Compound  Space group  Case  experiment  Theory  Remark  Total magnetic moment per atom [Bohr magnetons per atom]
KFe2As2  I4/mmm  +0.5% uniaxial strain along [100]  -  DFT-PBEsol  -  0.28
Fe$_2$Ga  Cmmm  -  -  BLYP  -  0.00
TiNiTl  P$\bar{6}$2m  -  -  DFT (r2SCAN)  -  0.25
FePdB$_2$  I$\bar{4}$m2  -  -  DFT-PBEsol  -  0.20
La$_4$AgMnO$_8$  Cmmm  -  -  DFT (r2SCAN)  -  0.00
KLiMnS2  I-4m2  -  -  PW91  not the ground state  1.00
cobalt chloride  -  2D form, uniaxially strained by -1.5% along a shortest lattice vector  -  DFT-PBEsol  -  1.00
HfZr2VO8  Amm2  -  -  hybrid DFT (HSE06)  -  0.08
CrAlBr$_6$  -  2D form, constrained to the CrFeBr$_6$ lattice  -  DFT-PBEsol  -  0.38
VNbO$_4$  Cmmm  -  -  DFT-PBE  -  0.30
LiV$_2$O$_4$ spinel  -  +1.5% equibiaxial strain in (001)  -  DFT-PBEsol  -  0.39
Mn$_3$FeNi$_{12}$  P4/mmm  -  -  DFT (LDA)  -  1.04
MnNi  Amm2  +3% strain along [010], no Poisson relaxation  -  DFT-PBEsol  -  0.00
MoAsF  P$\bar{6}$m2  -  -  MS2  -  0.00
double perovskite Ba$_2$CaOsO$_6$  -  at p = 12 GPa  -  HSEsol  -  0.20
L11 PtCo  -  -  PtCo (tetragonal, P4/mmm): saturation moment per atom 1.18 μB  revTPSS  not the ground state  0.00